- NbCrN (P4/nmm), (100) surface, 6.0 Å film: DFT (PBEsol) DOS within ~0.2 eV of E_F 0.812 states/eV per atom
- tetragonal TiWTaC3 (I4mm): TPSS DOS within ~0.4 eV of E_F 0.326 states/eV per atom
- monoclinic CsInSe3 (P21/c): DFT (PBEsol) formation enthalpy -0.70 eV per atom
- monoclinic ordered WS0.5Se1.5 (C2/m), 2D sheet, 2L: HSE06@PBE electron affinity χ 3.64 eV
- tetragonal BaO2: PW91 theoretical direct gap E_g,dir 2.408 eV
- SnGeSi10 (Pm): DFT (PBEsol) mean Ge–neighbor distance (4 nearest neighbors) 2.445 Å, mean Sn–neighbor distance (4 nearest neighbors) 2.553 Å
- antiperovskite Mn3GaC: AM05 (remark: doubtful: the k-mesh, or the interpolation on it, may be too coarse) DOS within ~0.4 eV of E_F 0.951 states/eV per atom, DOS spin polarization near E_F -28.54 %
- monoclinic ordered ZnS0.6Te0.4 (C2), (100) facet, 4.5 Å thick film: DFT (PBEsol) specific surface energy 0.59 J/m²
- AgCuIn4, (100) film, about 10 Å thick, with Al for the outermost In: r2SCAN meta-GGA DOS within ~0.2 eV of E_F 0.281 states/eV per atom
- tetragonal ordered Hf0.5Zr0.5O2 (P-4m2), neutral copper in an interstitial position, simulation box of 24 atoms: r2SCAN meta-GGA total magnetization of the cell 0.969 μ_B, largest local magnetic moment (spin contribution) 0.159 μ_B
- trigonal TiSeTe (P3m1), 2D sheet, 1-layer slab: PBE+D3(BJ) cleaving energy 0.58 J/m²
- CaO, (110) facet, 3.4 Å thick film: PBE+D3(BJ) (remark: doubtful: it includes the strain energy of another functional's geometry) specific surface energy 1.46 J/m² [experimental value: CaO (Fm-3m): mean surface energy = 1.31 J/m² (298 K, surface enthalpy)]
- zinc-blende HfC: HSE06@PBE theoretical energy gap 1.01 eV
- CaCuAlSb2 (P3m1): DFT (PBE) DOS within ~0.2 eV of E_F 0.099 states/eV per atom
- Ba2HfO4 (I4/mmm), (001) surface, 6.8 Å film: HSE06@PBE ionization potential (IP) 4.77 eV
- δ-Al3Ni2 (P-3m1), neutral Ni vacancy, 30-atom cell, Ni-rich: PET-OMat-S (machine-learned potential) defect formation enthalpy ΔH_f 1.96 eV
- rock-salt AgCl (Fm-3m), neutral Cl vacancy, 32-atom cell, Ag-rich: DFT (PBEsol) defect formation enthalpy ΔH_f 0.59 eV
- tetragonal ordered FeS0.5Se0.5 (P4mm): rev-vdW-DF2 DOS within ~0.2 eV of E_F 0.632 states/eV per atom, mean Fermi velocity ⟨v_F⟩ 2.734 10⁵ m/s
- tetragonal ordered In0.5Al0.5Sb (I-42d): PET-OMAD-S (machine-learned potential) polycrystalline shear modulus in the Voigt-Reuss-Hill approximation 23.38 GPa, VRH-averaged elastic modulus E 60.13 GPa, stiffness matrix element C11 67.13 GPa, stiffness matrix element C12 36.68 GPa, stiffness matrix element C13 36.35 GPa, stiffness matrix element C33 67.95 GPa
- tetragonal MnCoFe5Ni (P4/mmm): DFT (PBEsol) formation enthalpy 0.07 eV per atom
- rhombohedral BaPb3 (R-3m), (0001) facet, 14.3 Å thick film: r2SCAN meta-GGA (remark: doubtful: it includes the strain energy of another functional's geometry) specific surface energy 0.39 J/m²
- trigonal Ta3Nb3CN2 (P3): DFT (PBE) (remark: doubtful: it includes the strain energy of another functional's geometry) mixing enthalpy with respect to P31m TaNbN and P31m TaNbC -23.95 meV/atom
- rhombohedral InAl2GaO6 (R3): SCAN (remark: doubtful) directionally averaged hole effective mass (harmonic mean) 1.855 m0
- rhombohedral ordered Sn0.25Si0.75 (R3m), phosphorus replacing silicon (next to 3 Si and 1 Sn), +3% (0001) biaxial strain ({111} of the parent cubic lattice), 1 out of 21 replaced: DFT (PBEsol) (remark: doubtful) total magnetization of the cell 0.448 μ_B, largest local magnetic moment (spin contribution) 0.017 μ_B
- Co2NiSn2S2 (C2/m): DFT (PBE) total magnetic moment per atom 0.10 Bohr magnetons per atom
- orthorhombic V3NbO10 (Amm2): WC (remark: doubtful) electron band mass 1.24 m0
- orthorhombic Ta2O5 (Pmmn), (010) facet, 6.5 Å thick film: DFT (PBEsol) specific surface energy 0.78 J/m²
- cubic ordered Sn0.125Si0.875 (P-43m), boron replacing silicon (next to 4 Si), substitution level 1/28: optB88-vdW (remark: doubtful: it includes the strain energy of another functional's geometry) energy of substitution 0.71 eV
- monoclinic W2Mo (C2/m), (110) facet, 9.0 Å thick film: DFT (PBEsol) (remark: doubtful: it includes the strain energy of another functional's geometry) specific surface energy 3.91 J/m²
- hexagonal ZrTiNb (P-6m2): LAK DOS within ~0.4 eV of E_F 1.208 states/eV per atom
- triclinic H5As3O10 (P-1), 2D sheet, 1-layer slab: MACE-MPA-0+D3(BJ) (machine-learned potential) cleaving energy 0.55 J/m²
- hexagonal HfSTe (P63mc), 2D sheet, 1-layer slab: PBE+D3(BJ) ionization potential (IP) 5.24 eV